According to PBEsol, D019 V₃Sn [P6₃/mmc] has a heat of formation of -0.05 eV atom⁻¹. Experiment gives V3Sn (cubic, Pm-3n) a formation enthalpy of -66.9 kJ/mol, or -0.173 eV/atom (298 K).
At the optB88-vdW level, Co₂GeSi [P2₁/m] (remark: doubtful: it includes the strain energy of another functional's geometry) shows a heat of formation of -0.32 eV atom⁻¹.
According to r2SCAN+D3(BJ), PbZnSeTe [Pmm2] (remark: doubtful: it includes the strain energy of another functional's geometry) has a heat of formation of -0.41 eV atom⁻¹.
At the r2SCAN level, WSSe [P-6m2] (remark: doubtful: it includes the strain energy of another functional's geometry) shows a heat of formation of -0.75 eV atom⁻¹.